Computed values

| formula | case | functional | remark | E_TS − E_IS, with the adsorbed reactant as initial state [eV] | reverse activation energy relative to the separately adsorbed products [eV] |
|---|---|---|---|---|---|
| decomposition of NH3* to NH2* + H* over Ir(211) in the presence of coadsorbed cyclopentadienyl (Cp) at 1.6 nm⁻² | 1.82 nm² surface supercell | rev-vdW-DF2 | this method missed its lab check on clean surfaces' barriers | 0.98 | 1.66 |